DFT results

Task: estimate the G0W0 from r²SCAN result for BeTe in F4̄3m, No. 216.
Answer: p-type Fermi surface complexity factor Nv*K* from G0W0 2.2, G0W0 hole effective mass along the lightest direction 0.36 mₑ, G0W0 hole effective mass along the heaviest direction 0.36 mₑ, assured hole Fermi-surface complexity factor Nv*K* at the G₀W₀ level 2.2 and assured hole DOS mass mdh from single-shot GW 0.60 mₑ

Task: estimate the G0W0 from r²SCAN result for Y₃AlO₆ in R3̄, No. 148.
Answer: p-type Fermi surface complexity factor Nv*K* from G0W0 4.2, G0W0 hole effective mass along the lightest direction 1.81 mₑ, G0W0 hole effective mass along the heaviest direction 2.45 mₑ, assured hole Fermi-surface complexity factor Nv*K* at the G₀W₀ level 4.2 and assured hole DOS mass mdh from single-shot GW 5.73 mₑ